| crystal | case | functional | remark | Gibbs energy rise at 25 °C (between the two points that set ωB97M-V's barrier) [kJ/mol] |
|---|---|---|---|---|
| aqueous cleavage of the Si-O bond of Si(OH)2-O in the ring Si(OH)2O(Si(OH)2O) (a cluster model of strained SiO2) by acid hydrolysis with H3O⁺ | plus 3 explicit H2O, etchant conc. 1 M, proceeding associatively | B3LYP-D4/C-PCM | this method missed its lab check; the vibrations don't confirm a saddle; probably too high, as the hydronium must stay beside the bond | 40.6 |
| Ge(GeH3)(SiH3)(OH)-GeH3 + H2O2 reaction in water (Ge-Ge bond oxidation, SiGe cluster model) | 3 additional explicit water molecules, 1 M etchant, stepwise oxidation | B3LYP-D4/C-PCM | this method missed its lab check; ωB97M-V's barriers for Ge and SiGe are far above those from measured etch rates | 139.5 |
| breaking of the Ge-Si bond in a cluster model of SiGe, Ge(SiH3)F2-SiH3, on reaction with HF in the aqueous phase | explicit solvation by 3 extra waters, 1 molar etchant, direct channel, not via an adduct | B3LYP-D4/C-PCM | this method missed its lab check; ωB97M-V's barriers for Ge and SiGe are far above those from measured etch rates | 182.1 |
| Si–N bond cleavage in Si(NH2)2F-N(SiH3)2 (silicon nitride cluster model) via acid hydrolysis with aqueous H3O⁺ | plus 3 explicit H2O, etchant conc. 1 M, proceeding associatively | B3LYP-D4/C-PCM | this method missed its lab check; probably overstates the barrier, as another protonated group would leave first; ωB97M-V's Si-N barriers are far below those from measured etch rates | 58.1 |